V_Cu^{×} in CuFeHf2 (Fm-3m, No. 225) (cell size N_atoms = 32) was studied in PBEsol+DMFT, where its largest lasting moment of a d shell in the paramagnet equals 0.534 μB and its largest instantaneous moment of a d shell equals 1.791 μB. Cu5Co (Pm, No. 6) was studied in PBEsol+DMFT, where its largest lasting moment of a d shell in the paramagnet equals 1.061 μB, its largest instantaneous moment of a d shell equals 1.633 μB and its mass enhancement of the quasiparticles equals 2.544.